Calculated properties

At the r2SCAN+rVV10 on r2SCAN geometries level, sp²-bonded a-BN with one extra Ni atom (EF = (E_VBM + E_CBM)/2) (remark: not checked against measurements; the glass is a bond-switching model) shows an energetically favored charge state of 0.00 e.
According to r2SCAN, a single interstitial Y atom in a-In2O3 (EF = (E_VBM + E_CBM)/2) (remark: not checked against measurements; a learned potential made the glass) has an energetically favored charge state of 3 e.
At the HSE06 on r2SCAN geometries level, an interstitial Y in OSG (SiCOH) (a quarter of bridging linkages CH2) (EF = (E_VBM + E_CBM)/2) (remark: not checked against measurements; the glass is a bond-switching model) shows an energetically favored charge state of 1 e.
According to HSE06 on r2SCAN geometries, substitutional S on the Si site at a perfect screw dislocation in cubic Si [Fd-3m, no. 227] (Burgers vector 1/2⟨110⟩, line along ⟨110⟩, core structure: glide set, reconstructed with a double period, one defect per 15.4 Å of line) (remark: not checked against measurements) has a most stable charge state at the dislocation core with the Fermi level at mid-gap of 0.00 e, a lowest-formation-energy charge state in the bulk crystal, EF at midgap of 1 e, a (+1/0) transition level above the bulk valence band maximum for the defect at the dislocation core of 0.49 eV, a Fermi level above the bulk VBM at which the defect in the bulk changes between charge states +2 and +1 of 0.55 eV and a Fermi level above the bulk VBM at which the defect in the bulk changes between charge states +1 and 0 of 0.92 eV.
According to HSE06 on r2SCAN geometries, an extra Li atom in amorphous TiSi2O6 (Fermi level at mid-gap) (remark: not checked against measurements; a learned potential made the glass) has an energetically favored charge state of 1 e.
According to HSE06 on r2SCAN geometries, substitutional C on the As site at the Ga core of the vacancy Frank partial in cubic GaAs [F-43m, no. 216] (partial with b = 1/3⟨111⟩ bounding a (111) stacking fault, ξ ∥ ⟨110⟩, lowest-energy core of those found, 1 defect per 16.0 Å of line length) (remark: not checked against measurements) has a most stable charge state at the dislocation core with the Fermi level at mid-gap of -1 e and a lowest-formation-energy charge state in the bulk crystal, EF at midgap of -1 e.
According to r2SCAN+rVV10 on r2SCAN geometries, an extra Rh atom in organosilicate glass (SiCOH) with CH2 as a quarter of its bridges (Fermi level at mid-gap) (remark: not checked against measurements; the glass is a bond-switching model) has an energetically favored charge state of 0.00 e.
According to HSE06 on r2SCAN geometries, 30° Shockley partial dislocation with an He interstitial in cubic Ge [Fd-3m, no. 227] (Burgers vector 1/6⟨112⟩, line along ⟨110⟩, glide plane (111), core structure: glide set, with its core atoms paired along the line, one defect per 16.1 Å of line) (remark: not checked against measurements; an electronic state is unsure) has a most stable charge state at the dislocation core with the Fermi level at mid-gap of 0.00 e and a lowest-formation-energy charge state in the bulk crystal, EF at midgap of 0.00 e.
According to r2SCAN, Pt interstitial in hydrogenated amorphous silicon carbonitride (a-SiCN:H, 39 at.% H) (EF = (E_VBM + E_CBM)/2) (remark: not checked against measurements; the glass is a bond-switching model) has an energetically favored charge state of 0.00 e.
At the r2SCAN level, an extra Na atom in amorphous GeSe (Fermi level at mid-gap) (remark: not checked against measurements; a learned potential made the glass) shows an energetically favored charge state of 1 e.
According to HSE06 on r2SCAN geometries, O vacancy at the a-type threading edge dislocation in hexagonal ZnO [P6_3mc, no. 186] (Burgers vector 1/3⟨11-20⟩, line along [0001], glide plane (1-100), core structure: 8 ring, one defect per 10.4 Å of line) (remark: not checked against measurements) has a most stable charge state at the dislocation core with the Fermi level at mid-gap of 2 e, a lowest-formation-energy charge state in the bulk crystal, EF at midgap of 2 e, a (+2/0) transition level above the bulk valence band maximum for the defect at the dislocation core of 1.94 eV and a Fermi level above the bulk VBM at which the defect in the bulk changes between charge states +2 and 0 of 1.62 eV.
At the r2SCAN+rVV10 on r2SCAN geometries level, an extra Co atom in amorphous ZrO2 (Fermi level at mid-gap) (remark: not checked against measurements; a learned potential made the glass) shows an energetically favored charge state of 2 e.
According to HSE06 on r2SCAN geometries, interstitial Zn at the Al core of the 30° Shockley partial in AlP [F-43m] (Burgers vector 1/6⟨112⟩, line along ⟨110⟩, glide plane (111), core structure: glide set, with its core atoms paired along the line, one defect per 15.5 Å of line) (remark: not checked against measurements) has a stable q (core site, EF 55% of the way from VBM to CBM) of 2 e, a most stable charge state in the bulk with the Fermi level 55% of the way up the gap of 2 e and a Fermi level above the bulk VBM at which the defect in the bulk changes between charge states +2 and 0 of 1.78 eV.
At the HSE06 on r2SCAN geometries level, substitutional Sb on the P site at the P-core 30° Shockley partial in cubic InP [F-43m, no. 216] (Burgers vector 1/6⟨112⟩, line along ⟨110⟩, glide plane (111), core structure: glide set, with its core atoms paired along the line, one defect per 16.7 Å of line) (remark: not checked against measurements) shows a most stable charge state at the dislocation core with the Fermi level at mid-gap of 0.00 e and a lowest-formation-energy charge state in the bulk crystal, EF at midgap of 0.00 e.
At the PBEsol on r2SCAN geometries level, a single interstitial Mo atom in a-MgSiO3 (EF = (E_VBM + E_CBM)/2) (remark: not checked against measurements; a learned potential made the glass; a higher charge may be more stable) shows an energetically favored charge state of 3 e.
At the r2SCAN+rVV10 on r2SCAN geometries level, a single interstitial Cr atom in a-InGaZnO4 (EF = (E_VBM + E_CBM)/2) (remark: not checked against measurements; a learned potential made the glass) shows an energetically favored charge state of 3 e.
At the PBEsol on r2SCAN geometries level, one extra Rh atom in phosphosilicate glass whose P:Si atomic ratio is 1:8 (EF = (E_VBM + E_CBM)/2) (remark: not checked against measurements; the glass is a bond-switching model) shows an energetically favored charge state of 0.00 e.
At the HSE06 on r2SCAN geometries level, an added Au atom in a-SiN:H (H content 20 at.%) (EF = (E_VBM + E_CBM)/2) (remark: not checked against measurements; the glass is a bond-switching model; no lower charge was tried; the guest binds to a flaw of the glass in some cells) shows an energetically favored charge state of 1 e.
According to r2SCAN, an extra La atom in hydrogenated amorphous silicon carbonitride (SiCN:H) with 21% H (Fermi level at mid-gap) (remark: not checked against measurements; the glass is a bond-switching model; the guest binds to a flaw of the glass in some cells) has an energetically favored charge state of 1 e.